[hybrid DFT (HSE06)] BeAg2SiSe4 (space group #82): volume = 22 Å³/atom
[EAM (force field)] Ti4Co16CuNi3 (space group P-43m): volume = 12 Å³/atom
[EAM (force field)] TaWMo4 (space group Cmmm): volume = 16 Å³/atom
[hybrid DFT (HSE06)] Sb2NiCS2 (space group #8): volume = 19 Å³/atom
[DFT (PBEsol)] Ca4GeTe4Se (space group #79): volume = 30 Å³/atom
[DFT (LDA)] Na2ScSbS4 (space group #10): volume = 20 Å³/atom
[r²SCAN+rVV10] Sc-Pd-Cu-Al compound Sc2PdCuAl4 (space group #38): volume = 17 Å³/atom
[rev-vdW-DF2] HfZr2S6 (hafnium zirconium sulfide) (space group #162): volume = 22 Å³/atom
[SevenNet-0 (machine-learned potential)] Cs2AgCuO4 (space group Amm2): volume = 24 Å³/atom
[hybrid DFT (HSE06)] In2BP2As (space group #8): volume = 21 Å³/atom
[MACE-MPA-0 (machine-learned potential)] La-Cu-Al-Ga compound La2Cu2AlGa5 (space group #38): volume = 20 Å³/atom
[DFT (PBEsol)] MgCd2O3 (magnesium cadmium oxide) (space group #36): volume = 15 Å³/atom
[PET-MAD-S 1.6 (machine-learned potential)] Mg2LaAs2 (magnesium lanthanum arsenide) (space group #164): volume = 24 Å³/atom
[SevenNet-l3i5 (machine-learned potential)] Hf5MnSb2 (hafnium manganese antimonide) (space group #140): volume = 21 Å³/atom
[DFT (r2SCAN)] Cs2RuF2IBr3 (space group #42): volume = 35 Å³/atom
[DFT (r2SCAN)] Rh-Pt compound Rh2Pt (space group #164): volume = 14 Å³/atom